DFT results

| Crystal | Case | Method | Remark | Result | measured |
|---|---|---|---|---|---|
| the aqueous cleavage of the Si-Si bond of SiH-Si at a corner of a ten-atom cage cut from silicon and capped with H, as on a (111) face (a cluster model of silicon) by HF2⁻ with NH4⁺ | 3 further explicit waters, etchant at 1 mol/L, its parts already together, associative path | ωB97M-V/SMD//B3LYP-D4 | this method missed its lab check; the change with temperature is unreliable; rough, as its top isn't a saddle | effective activation Gibbs energy at 80 °C (maximum rise above the lowest preceding minimum, reactants included) 124.9 kJ mol⁻¹; base-10 logarithm of the per-bond Eyring rate in s⁻¹ at 80 °C and a pre-associated etchant concentration of 1 mol L⁻¹ -5.6 | - |
| adatom-reconstructed clean Ge(111)-2×2 | reaction SiF4(g) → SiF3* + F* (dissociative adsorption; SiF3 goes to the Ge rest atom and F to the Ge adatom) at an adatom and the nearest rest atom (bare Ge and bare Ge), 1.66 nm² slab cell | RPBE//r2SCAN+rVV10 | r2SCAN+rVV10 missed its lab check on barriers; a higher saddle may lie on the way | E_a from the adsorbed state 0.97 eV; energy of the transition state above the separated reactants 1.10 eV; ΔE‡_rev 0.69 eV; energetic span of the reaction path (largest rise from any state to a later one) 1.10 eV | - |
| isolated Ta adatom on Mo(110) under 1.5% biaxial compressive strain | - | RPBE | not checked against measurements | lowest-barrier direction's hop activation energy 0.496 eV | - |
| a-In–Ga–Zn–O with cation ratio In:Ga:Zn = 1:3:6 | O atom (of those within 4 Å) whose 1s level changes most at an O vacancy holding one H (charge +1) | r²SCAN | such values missed their lab check; a learned potential made the glass; some sites include a lasting rearrangement of the glass | average magnitude of C_Q = e²qQ/h for ¹⁷O across 24 sites 3.82 MHz; smallest absolute ¹⁷O NQCC (C_Q) of 24 oxygen sites 1.82 MHz; ¹⁷O C_Q magnitude (max of 24 sites) 5.90 MHz; standard deviation (1σ) of the magnitude of the ¹⁷O quadrupolar coupling constant C_Q over 24 sites 1.32 MHz; mean abs(C_Q) of ¹⁷O bonded to 2 Ga and 1 Zn (4 sites) 4.94 MHz; mean abs(C_Q) of ¹⁷O bonded to 1 Ga and 2 Zn (5 sites) 4.89 MHz | - |
| SiO2 on the (001) surface of Si0.5Ge0.5 constrained in plane to the silicon lattice | Si atom (bonded to 1 O at 1.67 Å, 1 Si at 2.38 Å and 1 Ge at 2.43 Å; 1.4 Å from the defect's centre; 0.6 Å into the Si0.5Ge0.5 from the interface) at an O vacancy (charge 0; 0.2 Å into the Si0.5Ge0.5 from the interface) in a stack | HSE06 ΔSCF | atoms' shifts narrowly missed their lab check; one small model of the interface; the alloy is an ordered stand-in; the frozen core made Si's shifts 12% too large in test molecules | Si 2p XPS peak shift towards higher binding energy from the mean peak position inside defect-free Si0.5Ge0.5 1.35 eV | - |
| hydroxylated (0001) surface of hexagonal La2O3 with 10.0 OH groups per nm² | C atom (in C4H12HfN2; bonded to 3 H and N; one of 4 alike) of the adsorbed product of the step O-H* + O-Hf(NMe2)3* → (O)2Hf(NMe2)2* + HNMe2 (earlier: Hf(NMe2)4 binds at O-H and loses NMe2 as HNMe2), adsorbed at a surface density of 0.83 × 10¹⁴ per cm² | PBEsol ΔSCF on r2SCAN+rVV10 geometries | not checked against measurements; one of several forms of this termination; the surface is metastable, as it has a lower form; the product may have lower forms; a little less sure, as it converged slowly | carbon 1s core-electron binding-energy shift relative to C bonded to 3 H and N in gaseous Hf(NMe2)4, averaged over 8 such atoms -1.64 eV | - |
| surface step Hf(NH2)F* + H* → Hf(NH2)* + HF* on the Hf/N-terminated (100) face of HfN | - | RPBE//rev-vdW-DF2 | freeing the products takes more than this barrier; the path's real top is probably higher; only an estimate, as no saddle converged; a reactant or product has no intact minimum | barrier height from the separately adsorbed reactants 2.98 eV | - |
| (10-14) MnCl2 | reaction Mn(CNCH3)* + 2 Cl* → Mn vacancy + MnCl2(CNCH3)(g) at a top Mn atom (originally bonded to 5 Cl), lateral cell area of 1.58 nm² | RPBE//r2SCAN+rVV10 | not checked against measurements | E_des of the etch product 0.82 eV | - |
| Ti vacancy in a stack of monoclinic HfO2(010) between TiN(001) electrodes with 7.5 more O per nm² | outermost electrode layer at interface 1, site coordinated by 5 N + 1 O, 9.4×10¹³ cm⁻² | r²SCAN | one site in one model; includes another atom's leaving its site; includes a wider rearrangement of the stack; not checked against measurements | defect formation energy at the electrode's E_F, with hcp Ti as the Ti reservoir 4.46 eV | - |
| AlN (aluminum nitride) | silicon-for-aluminum substitution adjacent to a native nitrogen interstitial (Si_Al–N_i), charge 0, Cs symmetry, local vibrational mode: the 2nd highest of 2 | RPBE at r2SCAN's lattice | may lie within the host's longitudinal optical band | harmonic frequency ω 892 cm⁻¹ | - |
| InP (indium phosphide) | germanium-for-phosphorus substitution (Ge_P), total magnetization (μB): 1 for q = 0, 0 for q = -1 | r²SCAN | this method missed its lab check | (0/−1) defect level above the top of the valence band 0.15 eV; (0/−1) defect level below the bottom of the conduction band 0.88 eV | InP (zincblende, F-43m): defect level above the valence band 210 meV (for Ge, acceptor), defect level above the valence band 210 meV (for Ge, deep acceptor) |
| amorphous In-Ga-Zn oxide (In:Ga:Zn = 2:1:3) | O atom (bonded to 1 In and 3 Zn at 1.94 to 2.21 Å), defect-free, quenched sample 7 | LAK on r2SCAN geometries | such values missed their lab check; a learned potential made the glass | nuclear quadrupole coupling constant C_Q of ¹⁷O -2.08 MHz | - |
| diffusion of the B interstitial or interstitialcy along the Σ5 (310)[001] symmetric tilt grain boundary in diamond-cubic Si | Q = 0 | DD-PBE0 | not checked against measurements | E_m along [001] 0.80 eV; E_m along [1-30] 0.95 eV | - |
| β-Si3N4(0001) with 6.0 NH2/nm² and 6.0 NH/nm² | band of the antisymmetric N-H stretch of NH2 bonded to Hf (3 modes per cell) at the reacting site after the step N-HfCl(NH2)2* + NH3 → N-Hf(NH2)3* + HCl (earlier: HfCl4 binds at N-H and loses Cl as HCl, then NH3 replaces the grafted group's Cl with NH2, releasing HCl (twice)), lateral cell size 1.5 nm² | r2SCAN+rVV10 | not checked against measurements; the product may have lower forms | integrated IR absorption intensity per cell, polarised along the surface normal 0.0 km/mol | - |
| V-doped Ge (Fd-3m, 3.4×10²⁰ cm⁻³, 0.781 at.% substitutional V) | neutral dopants in a periodic supercell, undoped r2SCAN lattice parameters, without SOC, CBM taken at L | r²SCAN | not checked against measurements | free holes per dopant 1 | - |
| amorphous InGaZnO4 of low density (5.24 g/cm³) | H atom (neighbours Zn at 1.68 Å (which has 3 O), Zn at 1.68 Å (3 O); nearest O at 2.87 and 2.94 Å) at an O vacancy holding one H (charge 0; as H on metal; the missing O was bonded to 1 In and 2 Zn; nearest metals Zn at 1.6 Å, Zn at 2.0 Å, In at 2.1 Å, Zn at 3.8 Å and In at 4.0 Å) | r²SCAN | not checked against measurements; a learned potential made the glass; it may ionize in a larger cell; this form is never the stable one in HSE06 | one-third of the trace of the ¹H hyperfine tensor 105 MHz; ¹H hyperfine interaction along the principal axis of weakest coupling 100 MHz; middle eigenvalue of the ¹H hyperfine matrix (ordered by magnitude) 101 MHz; ¹H hyperfine coupling tensor principal component (largest in magnitude) 114 MHz | - |